First-principles data

1. amorphous mixed oxide of indium, gallium and zinc in the atomic proportions 1:3:2, In atom (neighbours O at 2.05, 2.14, 2.18, 2.18, 2.25 and 2.51 Å; nearest metal Ga at 2.93 Å; 5.22 Å from the defect) at an O vacancy holding one H (charge 0; as H on metal; the missing O was bonded to 3 Ga; nearest metals Ga at 1.9 Å, Ga at 1.9 Å, Ga at 2.0 Å, Ga at 3.3 Å and Ga at 3.3 Å): HSE06 on r2SCAN geometries (remark: a learned potential made the glass; it may ionize in a larger cell; this form is never the stable one in HSE06) local s spin magnetization inside the PAW sphere 0.010 electrons, atomic p spin population (PAW sphere) 0.003 electrons, n$_d$↑ − n$_d$↓ in the atom's PAW sphere 0.001 electrons
2. α-alumina (space group R$\bar{3}$c), Sn at the Al position, -1 charge state, 1 × 10²⁰ defects per cm³, excluding scattering by free carriers, isotropic average: HSE06 (partly with r2SCAN force constants) + T-matrix and Boltzmann transport (remark: the same calculation in r2SCAN missed its lab check on dopants that give free carriers; may not be converged in the phonon mesh) κ$_{lat}$ at room temperature with the defects modeled as pure mass disorder 28.8 W/m-K
3. a-InZnO (In:Zn = 1:3), O atom (bonded to 1 In and 3 Zn; 3.80 Å from the defect) at interstitial H (charge -1; as H on metal; nearest metals Zn at 1.6 Å, Zn at 1.8 Å, In at 2.2 Å, Zn at 2.6 Å and Zn at 3.4 Å): r²SCAN (remark: such values missed their lab check; a learned potential made the glass; usually not the lowest form at this charge; includes a lasting rearrangement of the glass) C_Q (e²qQ/h) of ¹⁷O 4.15 MHz, asymmetry η$_Q$ of the quadrupole coupling tensor 0.16
4. product complex of the vapor-phase ligand redistribution SiF$_4$ + AlH(CH$_3$)$_2$ → SiHF$_3$ + Al(CH$_3$)$_2$F, multiplicity: singlet: PW6B95-D3(BJ)//ωB97X-D3(BJ) (remark: not checked against measurements) enthalpy relative to the separated reactants at 298 K -93.7 kJ mol⁻¹
5. BuNH2 adsorbed on hydroxylated monoclinic HfO2(-111), with 2.3 terminal OH and 2.3 bridging OH per nm², coverage 0.76 per nm², intact: ωB97M-V//r2SCAN+rVV10 (remark: not checked against measurements) adsorption energy, defined as E(adsorbate/surface) − E(surface) − E(free adsorbate) -1.83 eV
6. InGaZnO$_4$ (amorphous, quench rate = 3 K/ps), O atom (bonded to 1 In and 2 Ga; 3.56 Å from the defect) at interstitial H (charge -1; as a hydroxyl; nearest metals Ga at 2.4 Å, In at 2.6 Å, Ga at 2.7 Å, Ga at 2.9 Å and Zn at 3.1 Å): LAK on r2SCAN geometries (remark: such values missed their lab check; a learned potential made the glass; metals trap two of the electrons, and in HSE06 such forms are almost never as stable as charge +1) C_Q (e²qQ/h) of ¹⁷O 5.32 MHz
7. gaseous TaCl4(StBu): PBE0-D3(BJ) smallest Ta-Cl interatomic distance, central atom to ligand 2.285 Å, maximum Ta-Cl distance between the central atom and its ligands 2.314 Å, central-atom-to-ligand Ta-S distance 2.314 Å, IAO atomic charge at the Ta center 1.22 e, net Bader charge on the Ta center 2.50 e
8. Y,Ce-codoped polar orthorhombic (Pca2_1) ZrO$_2$ with Y on 6.25% and Ce on 3.12% of the cation sites and compensating vacancies on 1.56% of the O sites, stress-free, one Zr$_{29}$Y$_2$CeO$_{63}$ SQS, homogeneous ferroelectric reversal along the tetragonal-mediated path: GGA-PBEsol (remark: the same calculation in r2SCAN+rVV10 missed its lab check; real films switch at far lower fields) intrinsic switching field from the maximum slope of the energy path, forward 7.1 MV/cm, theoretical intrinsic coercivity from the steepest slope of the polarization-reversal path, backward 4.9 MV/cm
9. clean Ta(110) surface, O atom (in OH; bonded to H, and to 3 Ta of the surface) of reacted H2O (split into OH (on Ta) and H (on Ta)), at a coverage of 0.81/nm²: r2SCAN on r2SCAN+rVV10 geometries (remark: other products may be lower) net Bader charge of the oxygen atom in the ground state -1.39 e, Bader charge of O with the core hole (hole charge included) -0.96 e, Bader electrons gained by the adsorbate upon core-hole creation (overestimates the charge transfer) 0.41
10. Na adatom on Co(0001): r2SCAN+rVV10 (remark: this method missed its lab check on barriers) lowest-barrier direction's hop activation energy 0.007 eV
11. H-covered 4H-SiC(0001) with one adatom bound to each topmost Si, etch step (*C)3SiH + H2O(g) → (*C)3Si(OH) + H2(g) (H2O replacing H), A$_{cell}$ = 0.98 nm²: HSE06-D3(BJ)//r2SCAN+rVV10 with a CCSD(T) cluster correction (remark: r2SCAN+rVV10 missed its lab check on barriers; on the hexagonally stacked one of this polytype's two terraces) activation energy from the adsorbed state 1.82 eV, transition state energy E$_{TS}$ referenced to the free reactants 1.72 eV, reverse activation energy relative to the adsorbed products 2.67 eV
12. the reaction C2H2* → CHC* + H* on Si-terminated hexagonal MoSi2(10-11): harmonic transition-state theory on rev-vdW-DF2 (remark: this method missed its lab check on barriers) log10(k$_f$/s⁻¹) at 200 °C -0.7, log10(k$_f$/s⁻¹) at 300 °C 1.8, log10(k$_f$/s⁻¹) at 400 °C 3.5, log10(k$_{rev}$/s⁻¹) at 300 °C, per site at unit coverages 1.7, log10 γ at 300 °C, γ = reaction probability per gas-surface collision 0.0
13. Si at the Σ7 (0001) twist grain boundary in hcp Ru, substituting on the most compressed Ru site, one solute atom per 1.33 nm²: r²SCAN (remark: this method missed its lab check) E$_{seg}$ relative to a substitutional site in bulk Ru (negative if bound) -0.21 eV
14. polar orthorhombic (Pca21) Hf$_{0.5}$Zr$_{0.5}$O$_2$ with Ga on 3.12% of the cation sites and F on 1.56% of the anion sites, σ = 0, one Zr$_{16}$Hf$_{15}$GaO$_{63}$F SQS supercell, coherent polarization reversal with polar/spacer layer exchange: r2SCAN+rVV10 average anion displacement relative to the cations 0.548 Å, effective charge of an anion over its travel -1.94 e
15. a regular In-O bond near the interface of amorphous Al2O3 on amorphous InGaZnO4, 2.0 Å into the amorphous InGaZnO4 from interface 1, total charge 0, reaction: In-O + H2 → In-H + H-O: r²SCAN (remark: one path at one site in one model; the bonds that change differ from those named; not checked against measurements) barrier for the forward reaction 0.74 eV, reverse barrier 1.32 eV, energy of the final state relative to the initial state -0.58 eV
16. surface reaction Ta(NH)Br(a) → TaNBr(a) + H(a) on the N termination of ε-TaN(10$\bar{1}$1): r2SCAN+rVV10//rev-vdW-DF2 (remark: the same calculation in rev-vdW-DF2 missed its lab check) barrier height from the adsorbed reactant to the transition state 0.86 eV